a free-standing (001) film of 6 cation layers cut from polar orthorhombic (Pca21) ZrO2, polar axis c, with 1 H2O taken up on each face and 1 × (H⁺ taken off on the positive face and H⁺ added on the negative face) per 27 Å² cell by HSE06 on r2SCAN+rVV10 geometries (remark: not checked against measurements; sensitive to the arrangement of H) → vacuum level offset ΔE_vac (positive polar face minus negative polar face) 1.01 eV
freestanding Hf0.5Zr0.5O2 membrane with (101) faces and 4 cation layers, derived from the polar oIII polymorph (Pca2_1), polar axis c, Hf and Zr in alternate planes, with 3 H2O taken up on each face and 1 × (H⁺ taken off on the positive face and H⁺ added on the negative face) per 37 Å² cell by LDA on r2SCAN+rVV10 geometries (remark: not checked against measurements; sensitive to the arrangement of H) → vacuum level offset ΔE_vac (positive polar face minus negative polar face) 0.96 eV
freestanding HfO2 membrane with (011) faces and 8 cation layers, derived from the polar oIII polymorph (Pca2_1), polar axis c, with 1 H2O taken up on each face and 1 × (H⁺ taken off on the positive face and H⁺ added on the negative face) per 37 Å² cell by r2SCAN+rVV10 (remark: not checked against measurements; sensitive to the arrangement of H) → vacuum level offset ΔE_vac (positive polar face minus negative polar face) 0.34 eV